| Compound | System | Functional | Remark | Result |
|---|---|---|---|---|
| Σ3 (22-1)//(001) asymmetric [1-10] tilt grain boundary in cubic diamond Si | - | r2SCAN | - | shortest Si-Si distance 2.31 Å |
| amorphous carbon-doped silicon oxide (SiCOH) with a methyl/Si molar ratio of unity (represented by Si22C22O33H66) | reaction Si-O + H2 → Si-H + H-O of one molecule with one Si-O bond, at one 1.64 Å bond picked as typical, with the attacked Si bonded to 2 O and 2 C, and the leaving O to 2 Si at an angle of 149° to the bond | r2SCAN on r2SCAN+rVV10 geometries | barely checked against measurements; the glass is a bond-switching model; probably about 0.2 eV too low, to judge by coupled cluster on molecules | transition-state energy (relative to the free gas and the empty glass) 2.81 eV; activation barrier (from the molecule's lowest state beside the bond) 2.69 eV |
| reaction cyclo[CH(SiH3)CHCHCHCH]* → cyclo[CH(SiH2)CHCHCHCH]* + H* on Si-terminated TiSi(210) (axes b < c < a) | - | rev-vdW-DF2 | not checked against measurements | reaction energy (each species adsorbed separately) -0.02 eV |
| Th segregated at the Σ9 (114)[1-10] symmetric tilt grain boundary in fcc Ir | one solute atom per 1.25 nm² | PBEsol | only its sign in r2SCAN was checked against measurements; the parted cell's thin grains changed as it relaxed | Rice-Wang change in the work of separation per solute atom (negative if embrittling) (solute at its most stable site on either fracture surface) -1.53 eV |
| orthorhombic copper germanium selenide | r2SCAN structure, axes a < c < b | r2SCAN with spin–orbit coupling | it has a gap, or nearly one, in some functional, so may be no metal | ballistic conductance per area (across the (111) plane) 0.0730 ×10¹⁵ S/m² |
| gas-phase reaction In(OtBu)3 + H2O → In(OH)(OtBu)2 + tBuOH | - | ωB97M(2)//PBE0-D3(BJ) | not checked against measurements; the saddle lies below the separated products; the reactants first form a complex; the barrier from the reactants' complex may be much higher | activation enthalpy at 298 K (one step, from separated reactants) -48.8 kJ/mol |
| Cd-substituted m-phase ZrO2 (P21/c) with a Cd cation fraction of 6.25% and a compensating O-vacancy fraction of 3.12% | stress-free, one quasi-random Zr30Cd2O62 cell | HSE06 | - | mean static permittivity (at fixed strain) 19.1; lowest principal static permittivity (at fixed strain) 16.6; middle principal static permittivity (at fixed strain) 19.9; highest principal static permittivity (at fixed strain) 20.8 |
| aqueous [Co(C2O4)(OH)(H2O)3]⁻ | octahedral, quartet, ligand bound by 2 carboxyl O; ligand, in any protonation state: oxalate | ωB97M-V/SMD//B3LYP-D4 with no outer waters | - | intrinsic atomic orbital charge on Co 1.39 e; intrinsic atomic orbital charge on the oxalate ligand -1.79 e; intrinsic atomic orbital charge on the hydroxide ligand -0.80 e; mean intrinsic atomic orbital charge per water ligand 0.07 e; intrinsic atomic orbital charge on the most positive H 0.427 e; spin population on Co 2.77 |
| gaseous Bi(vinyl) | name: vinylbismuth | r2SCAN-D4//ωB97X-D3(BJ) | not checked against measurements | vertical ionization energy 7.55 eV; adiabatic ionization energy 7.56 eV; vertical electron affinity 1.09 eV; adiabatic electron affinity 1.16 eV; anion vertical detachment energy 1.15 eV |
| missing oxygen atom in an amorphous InGaZnO4 network quenched at 3 K/ps | - | DD-PBE0 + transition-state theory with r2SCAN prefactors | a learned potential made the glass; not checked against measurements | standard deviation over samples of the activation energy of the defect's diffusivity (charge +2, 100 to 400 °C) 0.27 eV |
| clean Si-Co-Si trilayer-terminated CoSi2(111) | C atom (bonded to H and 2 C, and to Si of the surface) of intact adsorbed MgCp2, coverage 0.91 per nm² | r2SCAN ΔSCF on r2SCAN+rVV10 geometries | its lab check passed, but had no case like this; partly dissociated, with a bond stretched by over 18% | core-level C 1s binding energy (from the Fermi level, calibrated to one measured line) 284.35 eV |
| the reaction SiBr3N(CH3)2* → SiBr2N(CH3)2* + Br* on Si-terminated hexagonal MoSi2(10-11) | - | harmonic transition-state theory on optB88-vdW//rev-vdW-DF2 | the same calculation in rev-vdW-DF2 missed its lab check on barriers; the saddle is mainly another motion than the bond's breaking | log10 of the forward rate constant in s⁻¹ (200 °C) 4.0; log10 of the forward rate constant in s⁻¹ (300 °C) 5.3; log10 of the forward rate constant in s⁻¹ (400 °C) 6.2; log10 of the reaction probability per collision from the gas (300 °C) -5.5 |
| N on O's site in amorphous In-Ga-Zn oxide (In:Ga:Zn = 1:2:1) | at an O site originally bonded to Ga at 1.84 Å, Zn at 1.92 Å, In at 2.10 Å | DD-PBE0 | a learned potential made the glass; not checked against measurements, and a related check on crystals missed; one site in one model; includes a lasting rearrangement of the glass | reaction energy of filling the O vacancy (negative if favourable) (from ½N2, charge 0 when empty and -1 when filled, Fermi level at the conduction band minimum) -0.52 eV; reaction energy of filling the O vacancy (negative if favourable) (from ½N2, charge +2 when empty and -1 when filled, Fermi level at the conduction band minimum) -1.42 eV |
| interstitial Al in amorphous Ta2N | relaxed from the largest voids, mean over sites | RPBE on r2SCAN geometries | not checked against measurements; a learned potential made the glass; the glass settled further at some sites | solution energy (against bulk Al) 0.09 eV |
| wurtzite AlN with Y on 16.7% of the cation sites, with the dopants filling whole columns along c | stress-free, Al40Y8N48 cell | r2SCAN+rVV10 | - | effective coordination number of Al 4.0; mean bond length of Al 1.902 Å; effective coordination number of Y 4.2; mean bond length of Y 2.245 Å; effective coordination number of N 3.6; mean bond length of N 1.917 Å |
| gaseous Rh(acac)2⁺ | singlet, cation of: bis(acetylacetonato)rhodium | PBE0-D3(BJ)//ωB97X-D3(BJ) | a ground state's spin is unsure | electronic energy of the triplet relative to the singlet -0.12 eV |
| TiN(100) slab, initially bare, with F surface coverage of 11.2 atoms per square nanometre | 0.71 nm² cell | r2SCAN+rVV10 | the slab may be too thin | number of broken back bonds in the cell 0.0 |
| the aqueous equilibrium [Al(H2O)6]³⁺ + C2H3O3⁻ ⇌ [Al(C2H3O3)(H2O)4]²⁺ + 2 H2O | ligand, in any protonation state: glycolate | ωB97M-V/SMD//B3LYP-D4 with 12 explicit outer waters plus a DLPNO-CCSD(T) correction found without them | the same calculation in ωB97M-V/SMD missed its lab check; the method's mean absolute error on like measurements is 2.3 log units | log10 of the binding constant at 25 °C 6.6 |
| amorphous multicomponent oxide with In, Ga and Zn cations in a mole ratio of 1:1:4 | O atom (bonded to 1 Ga and 2 Zn; 2.88 Å from the defect) at an O vacancy holding two H (charge 0; as two H on metals; the missing O was bonded to 4 Zn; nearest metals Zn at 1.9 Å, Zn at 2.0 Å, Zn at 2.1 Å, Zn at 2.1 Å and Zn at 3.7 Å) | HSE06 on r2SCAN geometries | such values missed their lab check; a learned potential made the glass; includes a lasting rearrangement of the glass; the sign means little, as η is near 1 | quadrupole coupling C_Q of ¹⁷O -5.08 MHz |
| gaseous SiCl2(NMe2)⁻ | singlet, anion of: dichloro(dimethylamido)silicon | ωB97X-D3(BJ) | - | Hirshfeld charge on the Si atom -0.01 e; least positive Hirshfeld charge on one Cl atom -0.35 e; most positive Hirshfeld charge on one Cl atom -0.31 e; Hirshfeld charge on the dimethylamido ligand -0.33 e |
| short-circuited Pt/BaTiO3/Pt heterostructure (tetragonal P4mm film, all layers (001)-oriented) | 21 cation planes thick, ending in TiO2, fcc Pt strained to fit the film, abrupt single-domain model | r2SCAN+rVV10 | this method missed its lab check; carriers spilled into the film in r2SCAN+rVV10, so barriers and fields reflect a pinned band edge, not the interface; includes any change in the interface's bonding | change in the electron barrier on polarization switching (pointing away from the electrode minus toward it) 0.61 eV; change in the electron barrier on polarization switching (pointing away from the electrode minus toward it, scaled to a thick film) 0.76 eV; effective screening length 0.098 Å |
| Y in place of Hf paired with a vacancy of O at the 180° domain wall on (010) in polar orthorhombic (Pca21) HfO2 | with the tetragonal pattern kept and the polar layers in register, charge +1, defect at (0, 0, 0) and (0.25, -0.25, 0.25) of the non-polar parent's cell, 3-fold O site, one defect per 53 Å² of wall | r2SCAN+rVV10 | not checked against measurements; uncorrected for its images' field, which can attract the wall | size of its energy difference between the two domains 0.078 eV |
| an isolated pair of neutral I and W atoms | lowest electronic state found, relative to the separate atoms | scalar-relativistic r2SCAN | not checked against measurements | interaction energy (0.4 Å apart) 8448.0 eV; interaction energy (0.45 Å apart) 5843.2 eV; interaction energy (0.5 Å apart) 4177.7 eV; interaction energy (0.6 Å apart) 2293.9 eV; interaction energy (0.7 Å apart) 1315.6 eV; interaction energy (0.8 Å apart) 780.2 eV |
| the gas-phase dissociative ionization e⁻ + BCpCl2 → BCpCl + Cl⁺ + 2 e⁻ | - | CCSD(T)//ωB97X-D3(BJ) | not checked against measurements | thermochemical threshold energy at 0 K 18.00 eV |